DFT results

[HSE06 hybrid DFT] alpha-quartz SiO2 [P3221], S on O's site next to a vacancy of Si, charge -1, spin 1/2, about C1 symmetry, nucleus: S with 1 O at 1.63 Å and 1 Si at 2.26 Å, part of the defect and with the most spin (remark: this charge is never the stable one; the isotropic part lacks core polarization): principal ³³S hyperfine value (smallest in size) = 7.37 MHz, principal ³³S hyperfine value (middle in size) = 12.1 MHz, principal ³³S hyperfine value (largest in size) = 204 MHz